- trigonal InAl2As3 (space group No. 156): PBEsol formation energy -0.33 eV per atom